DFT results

With DD-r2SCAN, we obtain for Ge incorporated on the Al sublattice (GeAl) in zinc-blende aluminum arsenide (F-43m) (lowest-energy configuration for each charge state) (remark: not checked against measurements) a transition level above valence band (+1/0) of 1.94 eV, a pressure coefficient of the transition level's height above the valence band (+1/0) of 34 meV/GPa and a pressure coefficient of the transition level's depth below the conduction band (+1/0) of -52 meV/GPa. With r2SCAN ΔSCF on r2SCAN+rVV10 geometries, we obtain for a Hf atom (bonded to 4 F, and to 2 Cu of the surface) of intact adsorbed HfF4 on pristine Cu(111) (surface coverage 1.14 nm⁻²) (remark: not checked against measurements; less sure for a transition metal in a compound) a core-level Hf 4f7/2 binding-energy shift (relative to Hf bonded to 4 F in gaseous HfF4, after adding the adsorbate-free surface's work function) of -3.83 eV, an initial-state part of the Hf 4f7/2 shift (relative to Hf bonded to 4 F in gaseous HfF4, after adding the adsorbate-free surface's work function) of -0.52 eV and a final-state (screening) part of the Hf 4f7/2 shift (relative to Hf bonded to 4 F in gaseous HfF4, after adding the adsorbate-free surface's work function) of -3.31 eV. With r2SCAN+rVV10, we obtain for an isolated slab with 8 metal-atom layers built from bulk ferroelectric Pca21 HfO2 in the (011) orientation (polar axis along c, under +3% biaxial strain, 1 OH⁻ adsorbed on the positive surface and 1 H⁺ on the negative surface per 39 Å² cell) (remark: not checked against measurements) a mean bond length in cation layer 7 (counted from the polarization's positive face) of 2.152 Å and a mean bond length in cation layer 8 (counted from the polarization's positive face) of 2.090 Å. With r2SCAN ΔSCF on r2SCAN+rVV10 geometries, we obtain for an N atom (bonded to 2 C and Sn; one of 2 alike) of intact adsorbed Sn(NMe2)4 on Ru(0001) with a quarter monolayer of atomic oxygen adsorbed at hcp hollows in a (2×2) arrangement (surface coverage 0.99 nm⁻²) (remark: its lab check passed, but had no case like this; at best metastable, as a reacted form is lower; a bond of the surface opens) a core-level N 1s binding energy (from the Fermi level, calibrated to one measured line) of 397.05 eV. Calculations on the electron-induced loss of a singly charged bromine cation from gas-phase GeBr2 leaving neutral GeBr and 2 free electrons with B2GP-PLYP-D3(BJ)//ωB97X-D3(BJ) (remark: not checked against measurements) yield a thermochemical threshold energy at 0 K of 15.10 eV. With harmonic transition-state theory on optB88-vdW//rev-vdW-DF2, we obtain for the CH3O* → HCHO* + H* step on the Si-terminated IrSi(011) slab (axes b < a < c) (remark: the same calculation in rev-vdW-DF2 missed its lab check on barriers) a log10 of the forward rate constant in s⁻¹ (200 °C) of -2.3, a log10 of the forward rate constant in s⁻¹ (300 °C) of 0.1, a log10 of the forward rate constant in s⁻¹ (400 °C) of 1.8 and a log10 of the backward rate constant in s⁻¹ (300 °C, per site at unit coverages) of 4.8. With RPBE on r2SCAN geometries, we obtain for substitutional niobium on an tantalum site in a-TaN (mean value over the sites sampled) (remark: not checked against measurements; a learned potential made the glass) a substitution energy (against bulk Nb and bulk Ta) of -0.11 eV. Calculations on the gas-phase dissociative ionization e⁻ + AlF3 → AlF2 + F⁺ + 2 e⁻ with PBE0-D3(BJ)//ωB97X-D3(BJ) (remark: not checked against measurements) yield a thermochemical threshold energy at 0 K of 23.79 eV.